Simulation summary

PbSnTe2 (R-3m, No. 166), neutral Te-on-Pb antisite, 28-atom cell by HSE (remark: doubtful) → total spin moment per cell 0.000 μB